With vdW-DF3-opt1, we obtain for the orthorhombic HfZr2Rh2NiAl3(010) surface (Amm2, #38) (18.2-Å-thick slab) a work function of 4.00 eV.
Calculations on Cu2MnZrS4 (Fmm2) with DFT (PBEsol) yield an a-axis lattice constant of 7.629 Å, a b lattice parameter of 7.646 Å and a c of 10.65 Å.
With DFT-LDA, we obtain for trigonal Li6NCl3 (P-3m1, #164) (remark: doubtful: it includes the strain energy of another functional's geometry) a ΔE_f of -1.43 eV/atom.
With DFT (PBEsol), we obtain for triclinic ordered Al0.25Ga0.75P0.25As0.5Sb0.25 (P1, #1) (remark: doubtful) a m_e* of 0.07 m_e.